Calculated properties

[PBEsol ΔSCF on r2SCAN+rVV10 geometries] SiO2(101) (α-cristobalite, 4.9 OCH3 nm⁻²), C atom (in C2H6N; bonded to 3 H and N; one of 2 alike) of reacted SiMe3(NMe2) (split into C3H9Si (on O) and C3H9N (with CH3 from the slab, with no bond to the surface)), coverage 0.61 per nm² (remark: its lab check passed, but had no case like this; other products may be lower): C 1s binding energy (referenced to the vacuum level of the adsorbate-free surface, calibrated to one measured line) = 290.11 eV
[HSE06 ΔSCF on r2SCAN+rVV10 geometries] a-HfO2 with OH coverage of 6.7 nm⁻², C atom (in a molecule with no bond to the surface; bonded to 3 C and Ru; one of 2 alike) of intact adsorbed Ru(EtCp)2, coverage 0.84 per nm² (remark: its lab check passed, but had no case like this; one small patch, and a learned potential made the glass): C 1s binding energy (referenced to the vacuum level of the adsorbate-free surface, calibrated to one measured line) = 289.39 eV
[PBEsol ΔSCF on r2SCAN+rVV10 geometries] hydroxylated α-Al2O3(0001), with 15.3 bridging OH per nm², C atom (in a molecule with no bond to the surface; bonded to N and 3 C; one of 2 alike) of intact adsorbed Mo(NtBu)2(NMe2)2, coverage 0.73 per nm² (remark: its lab check passed, but had no case like this): C 1s binding energy (referenced to the vacuum level of the adsorbate-free surface, calibrated to one measured line) = 290.44 eV